{"formula": "BaRhIrAs2", "sg": "I-4m2", "xc": "r2SCAN", "real part of the relative permittivity at 633 nm": 4.7, "imaginary part of the dielectric constant at a wavelength of 633 nm": 10}
{"formula": "BaN₂F", "sg": "Pmmn", "xc": "r2SCAN", "real part of the relative permittivity at 633 nm": 1.0, "imaginary part of the dielectric constant at a wavelength of 633 nm": 0.02}
{"formula": "Ti₄AlGe₆Si", "sg": "I-4m2", "xc": "r2SCAN", "real part of the relative permittivity at 633 nm": 11, "imaginary part of the dielectric constant at a wavelength of 633 nm": 26}
{"formula": "Ta₅Nb₆W", "sg": "Immm", "xc": "r2SCAN", "real part of the relative permittivity at 633 nm": -1.4, "imaginary part of the dielectric constant at a wavelength of 633 nm": 14}
{"formula": "Ta₂NbTe₆", "sg": "C2/m", "xc": "r2SCAN+rVV10", "real part of the relative permittivity at 633 nm": 5.8, "imaginary part of the dielectric constant at a wavelength of 633 nm": 13}
{"formula": "HfAu₄Zn₃", "sg": "P4/mmm", "xc": "r2SCAN", "real part of the relative permittivity at 633 nm": -7.4, "imaginary part of the dielectric constant at a wavelength of 633 nm": 15}
{"formula": "La₃Ge₃Cl₂", "sg": "C2/m", "xc": "r2SCAN+rVV10", "real part of the relative permittivity at 633 nm": 10, "imaginary part of the dielectric constant at a wavelength of 633 nm": 9.5}
{"formula": "AgPSe", "sg": "Pnma", "xc": "r2SCAN", "real part of the relative permittivity at 633 nm": 12, "imaginary part of the dielectric constant at a wavelength of 633 nm": 5.0}